Calculated properties

crystal; symmetry; case; functional; surface energy γ [J/m²]
PdNiGe2; Pmn21; (100) surface, 5.3 Å film; PBEsol; 1.4
(10-10) Hf2CN surface; P-3m1, #164; slab thickness = 5.5 Å; PBEsol; 2.7